r2SCAN ΔSCF on r2SCAN+rVV10 geometries gives a Mo atom (in C8H18MoN2; bonded to 2 N, and to O of the surface) of the adsorbed product of the step O-Mo(NtBu)2(NMe2)* + H → O-Mo(NtBu)2* + HNMe2 (earlier: Mo(NtBu)2(NMe2)2 binds at O-H and loses NMe2 as HNMe2) on silanol-terminated SiO2 (α-cristobalite, (101) face) with 4.9 single ≡Si–OH sites per nm² (at a coverage of 0.61/nm²) (remark: not checked against measurements; the product may have lower forms; about the mean of a spin-split line; less sure for a transition metal in a compound) a core-level Mo 3d5/2 binding-energy shift (relative to Mo bonded to 4 N in gaseous Mo(NtBu)2(NMe2)2) of 0.54 eV, an initial-state part of the Mo 3d5/2 shift (relative to Mo bonded to 4 N in gaseous Mo(NtBu)2(NMe2)2) of 0.89 eV and a final-state (screening) part of the Mo 3d5/2 shift (relative to Mo bonded to 4 N in gaseous Mo(NtBu)2(NMe2)2) of -0.35 eV.